Within r2SCAN, hexagonal yttrium trichloride (YCl3) (P63/m, hexagonal) is found to have a density ρ of 3.34 g/cm^3 and a cohesion energy of 4.61 eV atom⁻¹. In experiments on YCl3 (C2/m), the cohesive energy is 4.64 eV per atom (heats of formation). In experiments on YCl3 (monoclinic, C2/m), the density is 2.61 g/cm³ (298 K, X-ray density).
orthorhombic Y2GaSbO7 (Imma, orthorhombic) was studied in r2SCAN, where its formation energy from the elements equals -2.82 eV atom⁻¹.
Within r²SCAN+rVV10, orthorhombic GeAsP (Pmc21, orthorhombic) is found to have an electron DOS mass of 1.63 m_0, a smallest principal value of the conduction-band effective mass tensor of 0.28 m_0, an electron effective mass in the heaviest direction of 1.32 m_0, an energy of the next band above the CBM at the same k-point, relative to the CBM of 0.49 eV, a hole DOS mass of 2.61 m_0 and a mh* along the lightest direction of 0.51 m_0.
Within r²SCAN+rVV10, LaBi3S6 (Pmn21) is found to have a frequency of the softest optical mode at the Brillouin-zone center of 32 cm^-1, a max. Gamma-point phonon frequency (incl. LO/TO splitting) of 314 cm^-1 and an average polar-mode frequency ⟨ω⟩ of 73 cm^-1.
trigonal Ti2CF2 (P-3m1, trigonal) was studied in r²SCAN+rVV10, for the best-conducting or the mean polarisation, where its Epl of the lowest plasmon mode (best-conducting or average polarization) equals 7.81 eV.
Cs4C29 (P2/m) was studied in PBEsol, where its net magnetization equals 0.00 μB/atom.
MgThN2 (P3m1) was studied in r2SCAN, where its calculated direct gap Eg^dir equals 2.63 eV.
rhombohedral thallium bismuth disulfide (TlBiS2) (R-3m, rhombohedral) was studied in HSE06, where its calculated direct gap Eg^dir equals 0.93 eV. Experiment gives it a band gap of 0.4 eV.
Ba2YbNbO6 (Fm-3m) was studied in r2SCAN, where its largest atom-resolved magnetic moment equals 0.94 μB.
Within r²SCAN, from the optical spectrum, hexagonal MgPdSb (P63mc, hexagonal) is found to have an intraband plasma energy ħω_p of 5.00 eV.
monoclinic RhSiP3 (P21, monoclinic) was studied in r2SCAN, where its atomic volume equals 16.0 Å³/atom.
orthorhombic LiYZnTe3 (Cmc21, orthorhombic) was studied in r²SCAN+rVV10, where its net magnetization equals 0.00 μB/atom.
Within PBEsol, tetragonal BaCaCd (I4mm, tetragonal) is found to have an atomic volume of 36.9 Å³/atom.
tetragonal LuRuH (P4/mmm, tetragonal) was studied in r²SCAN+rVV10, where its density ρ equals 11.72 g/cm^3, its energy above the convex hull of competing phases equals 46 meV per atom, its cohesion energy equals 5.08 eV atom⁻¹ and its electronic DOS g(EF) equals 0.36 per eV per atom.
Within PBEsol with the coupling to phonons, hexagonal YRhP (P63/mmc, hexagonal) is found to have a linear specific heat coefficient of 8.30 mJ/(mol K²).
Within r²SCAN+rVV10, tetragonal ZrGeSb (P4/nmm, tetragonal) is found to have a formation energy from the elements of -0.68 eV atom⁻¹.
monoclinic Cs4SnSiP4 (C2, monoclinic) was studied in an optimally tuned hybrid with spin-orbit coupling, where its calculated energy band gap equals 2.21 eV.
monoclinic Ba2SmBiO6 (P21/c, monoclinic) (temperature: 300) was studied in Boltzmann equation in PET-OMat, on a structure that the potential relaxed and DFT didn't, where its mean lattice thermal conductivity κL at 300 K (BTE, machine learning potential) equals 1.66 W/m·K, its κph at 300 K along the most thermally conductive direction, from the BTE using a machine learning potential (MLP) equals 1.84 W/m·K, its smallest principal value of the MLIP-based BTE lattice thermal conductivity tensor at 300 K equals 1.36 W/m·K, its ratio of largest to smallest principal lattice thermal conductivity at 300 K from the phonon Boltzmann equation with a machine-learnt potential equals 1.36, its mean phonon thermal conductivity κph at 300 K for isotopically pure material (Boltzmann transport, machine-learned force field) equals 1.66 W/m·K and its mean frequency-normalised phonon linewidth at 300 K from MLIP-based Boltzmann transport equals 4.0 %.
Within r²SCAN+rVV10, NaBaP (P63/mmc) is found to have a density ρ of 3.77 g/cm^3, an energy above the convex hull of competing phases of 53 meV per atom and a cohesion energy of 3.25 eV atom⁻¹.
orthorhombic Gd2Ni3B6 (Cmmm, orthorhombic) was studied in r2SCAN, where its density ρ equals 7.87 g/cm^3, its energy above the convex hull of competing phases equals 23 meV per atom, its cohesion energy equals 5.94 eV atom⁻¹ and its electronic DOS g(EF) equals 0.26 per eV per atom.
Within r2SCAN, tetragonal Pt6ZnGa8Ge3 (P-4m2, tetragonal) is found to have a total solar absorptance of a smooth, flat surface of 27 %, a localized surface plasmon resonance quality factor −ε1/ε2 at 633 nm of 1.35, a R(633 nm) of 74 %, a luminous transmittance in daylight (10 nm film) of 41 %, a reflectance difference between polarizations at 633 nm of 3 points and a second-largest principal plasma energy ħω_p as a fraction of the largest of 1.
perovskite CaMoO3 was studied in r2SCAN, where its minimum plasma energy over polarizations equals 0.59 eV, its total solar absorptance of a smooth, flat surface equals 60 %, its localized surface plasmon resonance quality factor −ε1/ε2 at 633 nm equals 0.00, its R(633 nm) equals 42 %, its luminous transmittance in daylight (10 nm film) equals 68 % and its reflectance difference between polarizations at 633 nm equals 4 points.
Within HSE06, orthorhombic Na2LiAuSe2 (Ibam, orthorhombic) is found to have a calculated direct gap Eg^dir of 3.53 eV.
Within r²SCAN+U, monoclinic Li3Co5O10 (C2/m, monoclinic) is found to have a density ρ of 4.90 g/cm^3 and an energy above the convex hull of competing phases of 38 meV per atom.